formula & case & functional & remark & quadrupole coupling C_Q of ¹⁷O [MHz] \\
\hline
amorphous InGaZnO4 (cooled at 3 K/ps) & O atom (bonded to 1 In, 1 Ga and 2 Zn; 3.26 Å from the defect) at interstitial H (charge -1; as H on metal; nearest metals Zn at 1.8 Å, In at 1.9 Å, Zn at 2.5 Å, In at 3.4 Å and Zn at 3.5 Å) & LAK on r2SCAN geometries & such values missed their lab check; a learned potential made the glass; usually not the lowest form at this charge; includes a lasting rearrangement of the glass & -2.47 \\